formula	case	theory	remark	core-level C 1s binding-energy shift (relative to C bonded to 2 H, N and C in gaseous Hf(NEtMe)4) [eV]
a-SiO2 (4.1 OH/nm²)	C atom (bonded to 2 H, N and C; C-N 1.46 Å, C-C 1.52 Å; one of 3 alike) of intact adsorbed Hf(NEtMe)4, coverage 0.69 per nm²	PBEsol ΔSCF on r2SCAN+rVV10 geometries	not checked against measurements; one small patch, and a learned potential made the glass; the surface is metastable, as it has a lower form; at best metastable, as a reacted form is lower	0.01